NH2OH + Si(OH)(OSiH3)3 → Si(OH)(ONH2)(OSiH3)2 + SiH3(OH) (in water), undissociated solutes at 1 mol L⁻¹ in pure water, no explicit solvent molecules by ωB97M-V/SMD//B3LYP-D4 (remark: checked against only a few measurements) -> G(products) − G(reactants) at 25 °C 15.9 kJ/mol, reaction energy (electronic, no ZPE or thermal corrections) 14.3 kJ/mol
forward reaction of the aqueous equilibrium HF + [Si(OH)3(BH3)]⁻ ⇌ SiF(OH)3 + [BH4]⁻, undissociated solutes at 1 mol L⁻¹ in pure water, no explicit solvent molecules by ωB97M-V/C-PCM//B3LYP-D4 (remark: ωB97M-V favors borates' fluorination far too much, to judge by measurements) -> G(products) − G(reactants) at 25 °C -142.3 kJ/mol
aqueous-phase conversion of Ti(OH)3(OHf(OH)3) and H3PO4 into P(O)(OH)2(OHf(OH)3) and Ti(OH)4, undissociated solutes at 1 mol L⁻¹ in pure water, no explicit solvent molecules by DLPNO-CCSD(T)/CBS//B3LYP-D4 plus ωB97M-V/SMD solvation (remark: checked against only a few measurements) -> G(products) − G(reactants) at 25 °C -2.3 kJ/mol
the aqueous reaction NH2OH + Ge(OH)2(GeH3)2 → Ge(OH)2(GeH3)(ONH2) + GeH4, undissociated molecules at 1 mol/L in pure water, no explicit solvent by ωB97M-V/C-PCM//B3LYP-D4 (remark: checked against only a few measurements) -> G(products) − G(reactants) at 25 °C -19.6 kJ/mol
reaction of H3PO4 with Zr(OH)3(NH2) in aqueous solution to form NH3 and Zr(OH)3(OP(O)(OH)2), undissociated solutes at 1 mol L⁻¹ in pure water, no explicit solvent molecules by DLPNO-CCSD(T)/CBS//B3LYP-D4 plus ωB97M-V/SMD solvation (remark: checked against only a few measurements) -> G(products) − G(reactants) at 25 °C -71.5 kJ/mol
the aqueous reaction H3PO4 + Si(OH)3(OHfF3) → P(O)(OH)2(OHfF3) + Si(OH)4, undissociated molecules at 1 mol/L in pure water, no explicit solvent by LC-ωPBE-D3(BJ)/SMD//B3LYP-D4 (remark: checked against only a few measurements) -> G(products) − G(reactants) at 25 °C -5.4 kJ/mol
H2O + SiH2(OH)(SiH2SiH3) → SiH2(OH)2 + Si2H6 (in water), undissociated solutes at 1 mol L⁻¹ in pure water, no explicit solvent molecules by r2SCAN-D4/SMD//B3LYP-D4 (remark: checked against only a few measurements) -> G(products) − G(reactants) at 25 °C -107.4 kJ/mol
H2O2 + SiH(OSiH3)3 → H2O + Si(OH)(OSiH3)3 (in water), undissociated solutes at 1 mol L⁻¹ in pure water, no explicit solvent molecules by LC-ωPBE-D3(BJ)/SMD//B3LYP-D4 (remark: checked against only a few measurements) -> G(products) − G(reactants) at 25 °C -443.6 kJ/mol
H2O + SiF(OH)3 → HF + Si(OH)4 (in water), undissociated solutes at 1 mol L⁻¹ in pure water, no explicit solvent molecules by r2SCAN-D4/SMD//B3LYP-D4 (remark: checked against only a few measurements; the continuum hydrates HF too weakly) -> G(products) − G(reactants) at 25 °C 36.2 kJ/mol
Si(OH)(CH3)(OSiH3)2 + HF → CH4 + SiF(OH)(OSiH3)2 (in water), undissociated solutes at 1 mol L⁻¹ in pure water, no explicit solvent molecules by LC-ωPBE-D3(BJ)/SMD//B3LYP-D4 (remark: checked against only a few measurements; the continuum hydrates HF too weakly) -> G(products) − G(reactants) at 25 °C -120.8 kJ/mol
HF + SiH(NH2)2(SiH3) → SiHF(NH2)2 + SiH4 (in water), undissociated solutes at 1 mol L⁻¹ in pure water, no explicit solvent molecules by LC-ωPBE-D3(BJ)/SMD//B3LYP-D4 (remark: checked against only a few measurements; the continuum hydrates HF too weakly) -> G(products) − G(reactants) at 25 °C -153.9 kJ/mol
aqueous reaction Si(OH)2(OSiH3)(CH=CH2) + HF → SiF(OH)2(CH=CH2) + SiH3(OH), undissociated solutes at 1 mol L⁻¹ in pure water, no explicit solvent molecules by r2SCAN-D4/SMD//B3LYP-D4 (remark: checked against only a few measurements; the continuum hydrates HF too weakly) -> G(products) − G(reactants) at 25 °C -34.4 kJ/mol
aqueous reaction H13FSi9 (SMILES F[Si]12[SiH2][SiH]3[SiH2][SiH]([SiH2][SiH]1[SiH2]3)[SiH2]2) + H2O → H15FOSi9 (SMILES O[Si]1(F)[SiH2][SiH]2[SiH2][SiH]([SiH3])[SiH2][SiH]1[SiH2]2), undissociated solutes at 1 mol L⁻¹ in pure water, no explicit solvent molecules by DLPNO-CCSD(T)/CBS//B3LYP-D4 plus ωB97M-V/SMD solvation (remark: checked against only a few measurements) -> G(products) − G(reactants) at 25 °C -64.4 kJ/mol
Si(NH2)(SiH3)2(NHSiH3) + H2O → SiH3(NH2) + Si(OH)(NH2)(SiH3)2 (in water), undissociated solutes at 1 mol L⁻¹ in pure water, no explicit solvent molecules by ωB97M-V/SMD//B3LYP-D4 (remark: checked against only a few measurements) -> G(products) − G(reactants) at 25 °C -35.7 kJ/mol, reaction energy (electronic, no ZPE or thermal corrections) -18.9 kJ/mol
the aqueous reaction HF + GeH2(OH)(GeH3) → H2O + GeH2F(GeH3), undissociated molecules at 1 mol/L in pure water, no explicit solvent by LC-ωPBE-D3(BJ)/SMD//B3LYP-D4 (remark: checked against only a few measurements; the continuum hydrates HF too weakly) -> G(products) − G(reactants) at 25 °C -33.4 kJ/mol
aqueous reaction Si(CH3)3(OSi(CH3)2(OSi(CH3)3)) + H2O → Si(OH)(CH3)3 + Si(CH3)3(OSi(OH)(CH3)2), undissociated solutes at 1 mol L⁻¹ in pure water, no explicit solvent molecules by r2SCAN-D4/SMD//B3LYP-D4 (remark: checked against only a few measurements) -> G(products) − G(reactants) at 25 °C 3.1 kJ/mol
aqueous reaction CH3C(O)OOH + H16GeSi9 (SMILES [SiH2]1[SiH]2[SiH2][SiH]3[SiH2][SiH]1[SiH2][GeH]([SiH2]2)[SiH2]3) → CH3COOH + H16GeOSi9 (SMILES [O]1[SiH2][SiH]2[SiH2][SiH]3[SiH2][SiH]([SiH2]2)[SiH2][GeH]1[SiH2]3), undissociated solutes at 1 mol L⁻¹ in pure water, no explicit solvent molecules by LC-ωPBE-D3(BJ)/SMD//B3LYP-D4 (remark: checked against only a few measurements) -> G(products) − G(reactants) at 25 °C -390.3 kJ/mol
SiH2F2 + H2O → SiHF2(OH) + H2 (in water), undissociated solutes at 1 mol L⁻¹ in pure water, no explicit solvent molecules by r2SCAN-D4/SMD//B3LYP-D4 (remark: checked against only a few measurements) -> G(products) − G(reactants) at 25 °C -103.0 kJ/mol
the aqueous reaction H2O2 + Si(GeH3)3(SiH2OH) → H2O + Si(GeH3)3(OSiH2OH), undissociated molecules at 1 mol/L in pure water, no explicit solvent by r2SCAN-D4/SMD//B3LYP-D4 (remark: checked against only a few measurements) -> G(products) − G(reactants) at 25 °C -490.9 kJ/mol
Br2 + Si(OH)3(SiH3) → SiBr(OH)3 + SiH3Br (in water), undissociated solutes at 1 mol L⁻¹ in pure water, no explicit solvent molecules by r2SCAN-D4/SMD//B3LYP-D4 (remark: checked against only a few measurements) -> G(products) − G(reactants) at 25 °C -297.7 kJ/mol
the aqueous reaction H2O2 + SiH(GeH3)(SiH3)2 → H2O + SiH(GeH3)(SiH3)(OSiH3), undissociated molecules at 1 mol/L in pure water, no explicit solvent by r2SCAN-D4/SMD//B3LYP-D4 (remark: checked against only a few measurements) -> G(products) − G(reactants) at 25 °C -466.4 kJ/mol
solution reaction H2O + Si(OH)3(OGa(OH)2(H2O)) → Si(OH)4 + Ga(OH)3(H2O) (solvent: water), undissociated solutes at 1 mol L⁻¹ in pure water, no explicit solvent molecules by r2SCAN-D4/SMD//B3LYP-D4 (remark: checked against only a few measurements) -> G(products) − G(reactants) at 25 °C 11.9 kJ/mol
the aqueous reaction HF + W(O)2(OH)(OW(O)2(OH)) → W(O)2F(OH) + W(O)2(OH)2, undissociated molecules at 1 mol/L in pure water, no explicit solvent by ωB97M-V/SMD//B3LYP-D4 (remark: checked against only a few measurements; the continuum hydrates HF too weakly) -> G(products) − G(reactants) at 25 °C -12.1 kJ/mol, reaction energy (electronic, no ZPE or thermal corrections) -3.3 kJ/mol
HF + Si(OH)(GeH3)3 → SiF(OH)(GeH3)2 + GeH4 (in water), undissociated solutes at 1 mol L⁻¹ in pure water, no explicit solvent molecules by LC-ωPBE-D3(BJ)/SMD//B3LYP-D4 (remark: checked against only a few measurements; the continuum hydrates HF too weakly) -> G(products) − G(reactants) at 25 °C -108.9 kJ/mol
the aqueous reaction Si(OH)(NH2)2(N(SiH3)2) + H3PO4 → Si(OH)(NH2)2(OP(O)(OH)2) + SiH3(NHSiH3), undissociated molecules at 1 mol/L in pure water, no explicit solvent by r2SCAN-D4/SMD//B3LYP-D4 (remark: checked against only a few measurements) -> G(products) − G(reactants) at 25 °C -69.5 kJ/mol
aqueous reaction H2O2 + H14OSi9 (SMILES O[Si]12[SiH2][SiH]3[SiH2][SiH]([SiH2][SiH]1[SiH2]3)[SiH2]2) → H2O + H14O2Si9 (SMILES O[Si]12O[SiH]3[SiH2][SiH]([SiH2][SiH]([SiH2]3)[SiH2]1)[SiH2]2), undissociated solutes at 1 mol L⁻¹ in pure water, no explicit solvent molecules by ωB97M-V/SMD//B3LYP-D4 (remark: checked against only a few measurements) -> G(products) − G(reactants) at 25 °C -506.4 kJ/mol, reaction energy (electronic, no ZPE or thermal corrections) -523.0 kJ/mol
H2O2 + Si(OH)(SiH3)3 → Si(OH)(OOH)(SiH3)2 + SiH4 (in water), undissociated solutes at 1 mol L⁻¹ in pure water, no explicit solvent molecules by ωB97M-V/SMD//B3LYP-D4 (remark: checked against only a few measurements) -> G(products) − G(reactants) at 25 °C -83.7 kJ/mol, reaction energy (electronic, no ZPE or thermal corrections) -80.3 kJ/mol
H2O2 + SiH2(OH)(SiH2F) → H2O + SiH2(OH)(OSiH2F) (in water), undissociated solutes at 1 mol L⁻¹ in pure water, no explicit solvent molecules by PBE0-D3(BJ)/SMD//B3LYP-D4 (remark: checked against only a few measurements) -> G(products) − G(reactants) at 25 °C -544.5 kJ/mol
the aqueous reaction HF + GeHF2(GeH3) → GeF3(GeH3) + H2, undissociated molecules at 1 mol/L in pure water, no explicit solvent by DLPNO-CCSD(T)/CBS//B3LYP-D4 plus ωB97M-V/SMD solvation (remark: checked against only a few measurements; the continuum hydrates HF too weakly) -> G(products) − G(reactants) at 25 °C -41.8 kJ/mol
reaction H3PO4 + GaCl2(AsH2)(H2O) → P(O)(OH)2(OGaCl2(H2O)) + AsH3 in aqueous solution, undissociated solutes at 1 mol L⁻¹ in pure water, no explicit solvent molecules by LC-ωPBE-D3(BJ)/SMD//B3LYP-D4 (remark: checked against only a few measurements) -> G(products) − G(reactants) at 25 °C -30.9 kJ/mol
aqueous reaction H2O + H6O5Si3 (SMILES O[Si]1(O)O[SiH2]O[SiH2]O1) → Si(OH)3(OSiH2OSiH2OH), undissociated solutes at 1 mol L⁻¹ in pure water, no explicit solvent molecules by PBE0-D3(BJ)/SMD//B3LYP-D4 (remark: checked against only a few measurements) -> G(products) − G(reactants) at 25 °C 10.5 kJ/mol
the aqueous reaction HF + Si(OH)3(OSiF(OSi(OH)3)2) → Si(OH)4 + Si(OH)3(OSiF2(OSi(OH)3)), undissociated molecules at 1 mol/L in pure water, no explicit solvent by DLPNO-CCSD(T)/CBS//B3LYP-D4 plus ωB97M-V/SMD solvation (remark: checked against only a few measurements; the continuum hydrates HF too weakly) -> G(products) − G(reactants) at 25 °C -14.7 kJ/mol